Calculated properties

- trigonal Mo3VS2Se6 (No. 156): HSE06 hybrid DFT magnetic moment 0.1 μB per atom
- trigonal IrNi4Ag (No. 156): TPSS magnetic moment 0.5 μB per atom
- tetragonal Fe3Pd5 (No. 123): r2SCAN meta-GGA magnetic moment 1.4 μB per atom
- tetragonal AgCo4 (No. 87), on the lattice of RhCo4: r2SCAN meta-GGA magnetic moment 1.4 μB per atom
- monoclinic Co6NiPd (No. 6), Pm order with 56% unlike pairs: DFT (PBEsol) magnetic moment 1.4 μB per atom
- orthorhombic CuSiO3 (No. 51), -0.8% biaxial strain in the (001) plane: HSE06+D3(BJ) (remark: not the ground state) magnetic moment 0.2 μB per atom
- TiCo4Al3 (I4/mmm), at 6 GPa: r2SCAN meta-GGA magnetic moment 0.2 μB per atom
- tetragonal Fe4CoNi15 (No. 123): HISS magnetic moment 1.4 μB per atom